Simulation summary

With r2SCAN+rVV10, we obtain for AgGa3Te5 (space group P213) a ΔH_f of -0.31 eV/atom. With r2SCAN+rVV10, we obtain for Ge2TeSe (space group P63mc) a magnetization M of 0.00 μB/atom. Calculations on Cr2AgF7 (space group Imma) with r2SCAN yield a ΔH_f of -2.68 eV/atom. Calculations on Al2GaCoO6 (space group P2/c) with r2SCAN yield a magnetization M of 0.00 μB/atom. With r2SCAN, we obtain for MgGeP2 (space group I-42d) a ΔH_f of -0.40 eV/atom. With LDA against the same mixture relaxed again, we obtain for cubic Laves phase Ir2Th (compare: mixture) an energy above the competing phase assemblage in the local-density approximation of -37 meV/atom. Calculations on Cl on the Se site in Y7As3Se6 (space group C2/m) with derived from HSE06, and from a hydrogen-like model (on r2SCAN+rVV10's band mass), and from the study of a defect (r2SCAN+rVV10, against HSE06's band edges) yield an E_form of ionized Cl at the CBM of -0.49 eV. Calculations on Fe2Cr4O15 (space group P1) with r2SCAN+U+rVV10 yield a V/N of 14.7 Å³/atom. Calculations on Hf2ZrPbB5 (space group P-6m2) with PBEsol yield a magnetization M of 0.00 μB/atom. Calculations on Al3IrTa2 (space group P4/mmm) with r2SCAN, from the Fermi surface yield a ⟨ω_p⟩ of 4.40 eV. With r2SCAN+rVV10, we obtain for RbLiCa2I6 (space group P-1) a density of 3.72 g/cm³, an E_hull (compound itself excluded from the hull) of 40 meV/atom and a cohesive energy per atom of 3.26 eV/atom. With r2SCAN, we obtain for the (100) surface of RaMo6O12 (space group I4/m) a ΔE_ads of undissociated H2 at the r²SCAN level of -0.28 eV.